Simulation summary

Compound; Space group; System; Theory; Remark; Log10 of the equilibrium pairing constant (the pairs' concentration over the product of the lone atoms', all per host atom, in dilute solution at 100 °C); Log10 of the equilibrium pairing constant (the pairs' concentration over the product of the lone atoms', all per host atom, in dilute solution at 400 °C)
Mo; #229; Cu_Mo + C_i defect complex, supercell size: 108 sites; RPBE on rescaled r2SCAN geometries; "not checked against measurements; the interaction reaches far, so further shells and periodic images may matter; only an order of magnitude, with no vibrational entropy"; 8.8; 5.0